crystal	space group	system	method	isotropic ¹¹B hyperfine coupling a [MHz]	axial ¹¹B hyperfine coupling b (A∥ = a + 2b) [MHz]	quadrupole coupling eQVzz/h of ¹¹B [MHz]	net spin on the atom (in its Voronoi cell) [electrons]
BN	F-43m	interstitial H, charge 0, spin 1/2, about C3v symmetry, nucleus: B with 4 N at 1.56 to 1.58 Å, 2.59 Å from the atom with the most spin, mean of 6 alike	PBEsol on HSE06 geometries	3.29	0.84	-0.13	0.009